Q: What does r2SCAN+U give for Li5Cr3O8 (P1)?
A: The highest magnetic moment on any atom is 2.32 Bohr magnetons and the J_s is 0.61 T.

Task: estimate the r2SCAN meta-GGA result for Ta2Ni9Zn (I4/mmm) (remark: the magnetic order is undecided).
Answer: highest magnetic moment on any atom 0.14 Bohr magnetons, J_s 0.02 T, modulus of the electron spin polarization P(E_F) 51 % and E(lowest non-FM order) − E(FM) 2 meV per magnetic atom